bare Ta(110) slab, C atom (in C5H5; bonded to H and 2 C, and to Ta of the surface) of the adsorbed product of the step RuCp2 → Ru(C5H5)* + C5H5*, coverage 0.81 per nm² / RPBE ΔSCF on r2SCAN+rVV10 geometries (remark: not checked against measurements; the product may have lower forms) / C 1s core-level shift relative to C bonded to H, 2 C and Ru in gas-phase RuCp2 (adsorbate-free surface's work function added): -1.46 eV
pristine (0001) facet of hexagonal-phase La2O3, C atom (bonded to O and Mo; one of 4 alike) of intact adsorbed Mo(CO)6, coverage 0.83 per nm² / PBEsol ΔSCF on r2SCAN+rVV10 geometries (remark: not checked against measurements; a bond of the surface opens; a little less sure, as it converged slowly) / core-electron binding-energy shift of C 1s relative to C bonded to O and Mo in molybdenum hexacarbonyl vapour: -2.34 eV
hydroxylated α-cristobalite SiO2(101) (single silanols, 4.9 OH/nm²), C atom (in C4H10AlO3; bonded to 3 H and C) of the adsorbed product of the step O-AlEt2* + O3 → O-AlEt(CH2CH2-OOOH)* (earlier: AlEt3 monomer binds at O-H and loses Et as C2H6), coverage 0.61 per nm² / HSE06 ΔSCF on r2SCAN+rVV10 geometries (remark: not checked against measurements; the product may have lower forms) / C 1s CLS (zero at C attached to 3 H and C in gas-phase AlEt3): -0.29 eV
Mo(110) surface with a 1/2 ML (2×1) oxygen overlayer in threefold sites, C atom (in C13H17HfO; bonded to 3 H and C; 4.8 Å above the adsorbate-free surface's top heavy atom) of reacted Hf(MeCp)2Me(OMe) (split into C13H17HfO (on Mo and O) and CH3 (on Mo)), coverage 0.55 per nm² / PBEsol ΔSCF on r2SCAN+rVV10 geometries (remark: not checked against measurements; other products may be lower; the hole is probably overscreened in this small cell; a charge-transfer final state, so the main line may lie higher) / core-level C 1s binding-energy shift (relative to C bonded to 3 H and C in gaseous Hf(MeCp)2Me(OMe), after adding the adsorbate-free surface's work function): 0.54 eV